First-principles data

| Crystal | System | Method | Remark | Result |
|---|---|---|---|---|
| glassy InGaZnO$_4$ | O atom (bonded to 2 In and 2 Ga at 1.87 to 2.26 Å), defect-free, quenched sample 8 | r²SCAN | such values missed their lab check; a learned potential made the glass | quadrupole coupling C_Q of ¹⁷O 1.74 MHz; field-gradient asymmetry η 0.77 |
| a-GaZnO (Ga:Zn = 5:1) | O atom (bonded to 3 Ga; 3.05 Å from the defect) at interstitial H (charge +1; as a hydroxyl; nearest metals Zn at 2.4 Å, Ga at 2.6 Å, Ga at 2.6 Å, Zn at 2.8 Å and Zn at 2.8 Å) | r²SCAN | such values missed their lab check; a learned potential made the glass | quadrupole coupling C_Q of ¹⁷O 6.03 MHz; field-gradient asymmetry η 0.69 |
| a-In–Ga–Zn–O with cation ratio In:Ga:Zn = 1:1:2 | O atom (bonded to 2 In, 1 Ga and 1 Zn; 3.86 Å from the defect) at interstitial H (charge -1; as H on metal; nearest metals Zn at 1.7 Å, Zn at 1.7 Å, Zn at 2.7 Å, In at 2.9 Å and Zn at 3.0 Å) | r²SCAN | such values missed their lab check; a learned potential made the glass; usually not the lowest form at this charge | quadrupole coupling C_Q of ¹⁷O -3.02 MHz; field-gradient asymmetry η 0.58 |
| a-In–Ga–Zn–O with cation ratio In:Ga:Zn = 2:3:1 | O atom (bonded to 2 In and 2 Zn; 3.77 Å from the defect) at an O vacancy holding two H (charge +2; as one H on metal and a hydroxyl; the missing O was bonded to 2 In, 1 Ga and 1 Zn; nearest metals Ga at 1.8 Å, In at 2.2 Å, Zn at 2.5 Å, In at 2.5 Å and In at 3.6 Å) | LAK on r²SCAN geometries | such values missed their lab check; a learned potential made the glass | quadrupole coupling C_Q of ¹⁷O -1.32 MHz |
| glassy In$_2$O$_3$ | O atom (bonded to 3 In; 1.48 Å from the defect) at an O vacancy holding one H (charge +1; as H on metal; the missing O was bonded to 3 In; nearest metals In at 1.6 Å, In at 2.2 Å, In at 2.4 Å, In at 3.1 Å and In at 3.8 Å) | HSE06 on r²SCAN geometries | such values missed their lab check; a learned potential made the glass; includes a lasting rearrangement of the glass | quadrupole coupling C_Q of ¹⁷O 5.72 MHz |
| a-InGaO (In:Ga = 3:1) | O atom (bonded to 4 In at 2.07 to 2.30 Å), defect-free, quenched sample 1 | r²SCAN | such values missed their lab check; a learned potential made the glass | quadrupole coupling C_Q of ¹⁷O 3.27 MHz; field-gradient asymmetry η 0.48 |
| a-In–Ga–Zn–O with cation ratio In:Ga:Zn = 3:2:1 | O atom (bonded to 3 In and 1 Zn; 2.99 Å from the defect) at an O vacancy (charge +2; the missing O was bonded to 2 In and 1 Ga; nearest metals In at 2.2 Å, Ga at 2.3 Å, In at 2.6 Å, In at 3.0 Å and Ga at 3.4 Å) | HSE06 on r²SCAN geometries | such values missed their lab check; a learned potential made the glass | quadrupole coupling C_Q of ¹⁷O 3.12 MHz |
| glassy Ga$_2$O$_3$ | O atom (bonded to 4 Ga; 3.25 Å from the defect) at interstitial H (charge -1; as a hydroxyl; nearest metals Ga at 2.3 Å, Ga at 2.5 Å, Ga at 2.6 Å, Ga at 2.9 Å and Ga at 3.2 Å) | r²SCAN | such values missed their lab check; a learned potential made the glass; metals trap two of the electrons, and in HSE06 such forms are almost never as stable as charge +1; includes a lasting rearrangement of the glass | quadrupole coupling C_Q of ¹⁷O -1.86 MHz; field-gradient asymmetry η 0.79 |